Calculated properties

Calculations on vanadium on the Si site in 4H-carborundum (space group P6$_3$mc) (4H polytype, quasi-cubic Si site, q = -1, spin moment 2 μ$_B$, without phonon-carrier scattering, isotropic average) with r²SCAN + T-matrix and Boltzmann transport (remark: this method missed its lab check on dopants that give free carriers; the defect's scattering is probably a little low; leaves out scattering by the defect's spin or reorientation) yield a κ$_{lat}$(300 K) at a defect concentration of 1×10¹⁷ cm⁻³ of 427 W/(m K), a κ$_{lat}$(300 K) at a defect concentration of 1×10¹⁸ cm⁻³ of 417 W/(m K), a lattice thermal conductivity κ$_l$ (300 K, 1e19 defects/cm³) of 357 W/(m K), a κ$_{latt}$(300 K) at a defect concentration of 1×10²⁰ cm⁻³ of 220 W/(m K) and a κ$_L$ at 300 K with 1 × 10²¹ defects/cm³ of 102 W/(m K).